Computed values

DFT-PBEsol run on Σ77 (645)[11-2] symmetric tilt grain boundary in CsCl-type IrAl (remark: not checked against measurements) finished: grain boundary energy = 1.672 J/m²
PBE0-D3(BJ)//ωB97X-D3(BJ) run on gas-phase dissociation ZnMe(SiH3) → Zn(SiH3) + CH3 (remark: not checked against measurements) finished: bond dissociation energy at 0 K = 2.91 eV
ωB97M-V/SMD//B3LYP-D4 with no outer waters run on AuI2⁻ (aq), linear, S = 0 finished: intrinsic atomic orbital charge on Au = 0.25 e, mean intrinsic atomic orbital charge per I ligand = -0.62 e
r²SCAN+rVV10 run on otherwise hydrogen-terminated 4H-SiC(0001) surface with steps one bilayer high, reaction SiH3Cl(g) → SiH3* + Cl* (dissociative adsorption; SiH3 goes to the C atom and Cl to the Si atom) at an atom of a step's edge and a top atom bonded to it (bare C and bare Si), 2.62 nm² slab cell finished: length of the new Si-C bond in the product = 1.92 Å, length of the new Cl-Si bond in the product = 2.08 Å
PBE0-D3(BJ) run on gas-phase reaction PH2(OEt) → PH3 + MeCHO (remark: not checked against measurements) finished: activation enthalpy at 298 K (one step) = 307.8 kJ/mol, activation entropy at 298 K and 1 bar (one step) = 0 J/(mol K)
r²SCAN+rVV10 run on Sc-doped wurtzite AlN with Sc on 41.7% of cation sites, fully relaxed, single Al28Sc20N48 SQS finished: mean Born effective charge of Al (perpendicular to c) = 2.67 e, mean Born effective charge of Al (along c) = 2.81 e, mean Born effective charge of Sc (perpendicular to c) = 3.01 e, mean Born effective charge of Sc (along c) = 3.23 e, mean Born effective charge of N (perpendicular to c) = -2.81 e, mean Born effective charge of N (along c) = -2.98 e
DFT-HSE06 run on Si vacancy with added 2 H near the interface of SiO2 on 4H-SiC(11-20), interface 1, 2.3 Å inside the 4H-SiC (remark: one site in one model; a broken-symmetry spin state) finished: net spin moment (charge state 0) = 0.00 μB, largest Hirshfeld spin of one atom, on C (charge state 0) = 0.57 μB
harmonic transition-state theory on rev-vdW-DF2 run on bond scission in adsorbed NH2 yielding NH* + H* on the Si/Ti-terminated (131) plane of the C54 polymorph of TiSi2 (Miller indices for a < b < c) (remark: this method missed its lab check on barriers) finished: log10 of the forward rate constant in s⁻¹ (200 °C) = 3.3, log10 of the forward rate constant in s⁻¹ (300 °C) = 5.1, log10 of the forward rate constant in s⁻¹ (400 °C) = 6.3, log10 of the backward rate constant in s⁻¹ (300 °C, per site at unit coverages) = 0.4